{"formula": "CoCu", "sg": "P6₃/mmc", "xc": "rSCAN", "remark": "doubtful: it includes the strain energy of another functional's geometry", "E_form [eV atom⁻¹]": 0.1}
{"formula": "Fe₂CoPtNi₄", "sg": "Pmmm", "xc": "PET-OMat-S (machine-learned potential)", "K0 [GPa]": 180}
{"formula": "Mg₃Hg₃Se₅S", "sg": "Cm", "xc": "GLLB-SC", "orientationally averaged effective hole mass (harmonic average) [m_e]": 0.260}
{"formula": "CdS", "sg": "P3m1", "case": "-3% biaxial strain in the (0001) plane", "xc": "PET-OMat-S (machine-learned potential)", "strain-induced change in total energy [meV atom⁻¹]": 14.03, "mean in-plane stress σ∥ (positive = tensile) [GPa]": -2.899}
{"formula": "InAlO₃", "sg": "R3m", "case": "on the lattice of GaAlO3", "xc": "DFT (PBEsol)", "K0 [GPa]": 334}
{"formula": "gray As", "case": "at 2 GPa, started as R-3m", "experimental value": "As (amorphous) at ambient pressure: band gap 1.18 eV (300 K)", "xc": "PBE+rVV10L", "calculated electronic band gap [eV]": 0.0}
{"formula": "LiPt₂Ge", "sg": "Fm3̄m", "xc": "rev-vdW-DF2", "E_form [eV atom⁻¹]": -0.5}
{"formula": "YAlN₂", "sg": "P3m1", "xc": "PET-OMAD-S (machine-learned potential)", "K0 [GPa]": 125}
{"formula": "In₄S₃Se₃", "sg": "R32", "case": "-1.2% biaxial strain in the (10-10) plane", "xc": "DFT (PBE)", "volume [Å³ per atom]": 25}
{"formula": "SnMoTe₄", "sg": "P2₁/m", "case": "at 4 GPa", "xc": "PBE+D3(BJ)", "remark": "doubtful", "DOS within ~0.4 eV of EF [states/eV per atom]": 0.474}
{"formula": "CrSi2-type TaGe₂", "case": "+0.75% biaxial strain in the (0001) plane", "experimental value": "unstrained TaGe2 (C40, P6222): a = 4.938, c = 6.74 Å; unstrained TaGe2 (CrSi2 type, P6222): density 11.392 g/cm³ (X-ray density)", "xc": "DFT (PBEsol)", "unit-cell edge length a [Å]": 4.981, "cell length c [Å]": 6.722, "calculated density [g cm⁻³]": 11.25, "mean nearest-neighbour distance [Å]": 2.656, "min. Ge–1NN distance [Å]": 2.651, "longest Ge–neighbour distance in the first coordination sphere [Å]": 2.897}
{"formula": "α-Hg₃S₂Cl₂", "case": "at 2 GPa", "xc": "PET-OMAD-S (machine-learned potential)", "remark": "without LO-TO splitting", "maximum zone-center phonon frequency (no LO-TO splitting) [1/cm]": 320}